First-principles data

compound  system  method  Sc-Cl distance in the transition state (breaking bond) [Å]  magnitude of the transition state's imaginary frequency (rigid slab) [cm-1]  net Bader charge on the adsorbate in the transition state [e]  zero-point correction to the forward barrier [eV]
the reaction ScCp2Cl* → ScCp2* + Cl* on Al/Sc-terminated Al3Sc(111) precovered with 10.3 H per nm²  2.03 nm² cell  rev-vdW-DF2  3.32  58  -0.24  -0.01